## rutile TiO2 with 2 Al for Ti and 1 O vacancy in 8 formula units, lowest arrangement found, (110) film strained 50% of the way to the lattice of MoO2, space group Cm
DFT-LDA results
remark: not checked against measurements; the film keeps a shear from its dopants' order
in-plane strain imposed via the basal lattice parameter (positive = tensile): 3.45 %
in-plane lattice-mismatch strain via c (negative if compressive): -2.89 %

## rutile TiO2 with 2 Ga for Ti and 1 O vacancy in 8 formula units, lowest arrangement found, (101) film clamped to the lattice of MoO2, space group P1
GGA-PBEsol results
remark: not checked against measurements; for one orientation of the dopants; the film keeps a shear from its dopants' order
in-plane strain imposed via the basal lattice parameter (positive = tensile): 5.48 %
in-plane lattice-mismatch strain via c (negative if compressive): -6.56 %